DFT results

[PBEsol+D3(BJ)] HgGeSe(100) slab (Pmn2₁, orthorhombic), 9.7 Å thick: calculated lowest direct bandgap = 0.719 eV
[r2SCAN] Zn₂ZrSb(100) slab (I4̄m2, tetragonal), 7.9 Å thick: work function Φ = 4.0 eV